{"compound": "Ca3MnN4", "space_group": "Pmn21", "system": "Sc substituting for Ca (site 1 of 2), 1 in 12", "method": "DFT-PBEsol", "substitutional energy [eV]": -1.2}
{"compound": "karrooite (MgTi2O5)", "system": "silicon substitutional on oxygen (next to 2 Mg and 2 Ti), 1 in 30", "method": "mBEEF", "remark": "doubtful: it includes the strain energy of another functional's geometry", "substitutional energy [eV]": 11.0}
{"compound": "chalcopyrite CuGaTe2", "system": "chlorine substitutional on tellurium, 1 in 16", "method": "DFT-r2SCAN", "substitutional energy [eV]": 0.7}
{"compound": "ZrTa2SiC4", "space_group": "P3m1", "system": "Hf substituting for Zr, 1 in 4", "method": "DFT-r2SCAN", "substitutional energy [eV]": -0.1}
{"compound": "monoclinic ZnTiSiO5", "space_group": "Cc, No. 9", "system": "aluminum substitutional on zinc, 1 in 4", "method": "DFT-r2SCAN", "substitutional energy [eV]": -2.3}
{"compound": "hexagonal Zr5CuSb3", "space_group": "P6_3/mcm, No. 193", "system": "gold substitutional on copper, 1 in 4", "method": "DFT-PBEsol", "substitutional energy [eV]": -0.5}
{"compound": "orthorhombic Al4CO4", "space_group": "Cmc2_1, No. 36", "system": "germanium substitutional on carbon, 1 in 6", "method": "DFT-PBEsol", "substitutional energy [eV]": 2.5}
{"compound": "UAsTe", "space_group": "P4/nmm", "system": "Se substituting for Te, 1 in 8", "method": "DFT-PBEsol", "substitutional energy [eV]": -0.7}
{"compound": "RaHN", "space_group": "I4mm", "system": "O substituting for N, 1 in 8", "method": "DFT-r2SCAN", "substitutional energy [eV]": -2.1}
{"compound": "CaIrNiP2", "space_group": "I-4m2", "system": "Te substituting for P, 1 in 10", "method": "rVV10", "remark": "doubtful: it includes the strain energy of another functional's geometry", "substitutional energy [eV]": 1.0}
{"compound": "C54 TiSi2", "system": "tungsten substitutional on silicon, 1 in 24", "method": "DFT-r2SCAN", "substitutional energy [eV]": 2.0}
{"compound": "trigonal In7GaP6As2", "space_group": "P3m1, No. 156", "system": "lead substitutional on indium (site 7 of 7), 1 in 21", "method": "r2SCAN+rVV10+SOC", "remark": "doubtful", "substitutional energy [eV]": 1.7}